Task: estimate the r²SCAN+rVV10 result for As47Te37Se16 glass (remark: a learned potential made the glass).
Answer: gravimetric density 5.111 g/cm^3, tensile modulus 18.7 GPa, average coordination number 2.50, average bond length d_avg 2.572 Å and formation energy relative to the pure elements 0.0775 eV atom⁻¹

Task: estimate the r²SCAN+rVV10 result for 48ZnO-33SnO2-19WO3 glass (mol%) (remark: a learned potential made the glass).
Answer: gravimetric density 6.430 g/cm^3, tensile modulus 89.2 GPa, average number of nearest neighbors per cation 5.09, average bond length d_avg 1.993 Å and formation energy relative to the pure elements -1.83 eV atom⁻¹